(101) surface of α-cristobalite SiO2 with 4.9 Q³ silanols/nm², band of the wag of CH2 bonded to two C (mixed with the bend of CH bonded to two C and Ru; the higher in wavenumber of 2 such; one mode per cell) at the reacting site after the step Ru(chd)(CO)3 → Ru(chd)(CO)2* + CO (chd = 1,3-cyclohexadiene), lateral cell size 1.6 nm² | DFT-PBEsol (remark: such values missed their lab check in r2SCAN+rVV10; the product may have lower forms) | harmonic vibrational frequency 1278 cm⁻¹